formula; space group; case; theory; result
Ni2Pt2GeSi; P4mm; neutral Ge-on-Ni antisite defect, 24-atom cell, μ_i = μ_i(pure element); MACE-MPA-0 (machine-learned potential); ΔE_f 1.95 eV
Ga3Ag2RhY3; P-62m; -; MACE-MPA-0 (machine-learned potential); bulk modulus B_0 77 GPa
Au4Rh; I4/m; (110) surface, 13.5 Å thin film; r2SCAN; "mean distance to the closest neighbouring atom 2.795 angstrom; slab thickness d between the centres of the outermost atoms 12.38 angstrom; minimum interatomic distance 2.745 angstrom"
RuCaSrH6; F-43m; -; HSE06; calculated E_gap 3.80 eV